DFT results

* amorphous In-Ga-Zn oxide (In:Ga:Zn = 1:4:1), Ga atom (neighbours O at 1.82, 1.87 and 1.94 Å; H at 1.57 Å; nearest metal Ga at 3.14 Å; 1.57 Å from the defect) at an O vacancy holding two H (charge +2; as one H on metal and a hydroxyl; the missing O was bonded to 2 Ga and 1 Zn; nearest metals Ga at 1.9 Å, Ga at 2.2 Å, Zn at 2.6 Å, Ga at 3.0 Å and Ga at 3.6 Å): HSE06 ΔSCF on r2SCAN geometries (remark: not checked against measurements; a learned potential made the glass; without the cell's charged background, about 0.2 eV higher per unit of positive charge) Ga 2p core-level binding energy shift relative to the Ga average in the defect-free film 0.44 eV
* Al(C2H5)Cl2 on the Al/Cu-terminated (101) facet of the θ phase of CuAl2: r2SCAN+rVV10//rev-vdW-DF2 (remark: the same calculation in rev-vdW-DF2 missed its lab check) adsorption energy (negative values indicate binding) -1.72 eV, reaction energy to form it from solid aluminum and gaseous CH4, HCl and H2 -2.38 eV
* 4H-SiC (P63mc), Cl on C's site next to interstitial H, on the hexagonal site of C, net spin 0 μB at charge 0 and 1 μB at charge -1: HISS (remark: depends on the cell's size; this method missed its lab check) (0/-) CTL above the VBM 3.38 eV, (0/-) CTL below the CBM 0.30 eV
* hydroxylated α-Al2O3(0001), with 15.3 bridging OH per nm², band of the antisymmetric C-H stretch of CH3 bonded to Si (the lower in wavenumber of 2 such; 2 modes per cell) at the reacting site after the step O-H* + O-SiMe2(NMe2)* → (O)2SiMe2* + HNMe2 (earlier: SiMe2(NMe2)2 binds at O-H and loses NMe2 as HNMe2), 1.4 nm² cell: DFT-PBEsol (remark: such values missed their lab check in r2SCAN+rVV10; the product may have lower forms) intensity-weighted ⟨ν̃_harm⟩ 3023 cm-1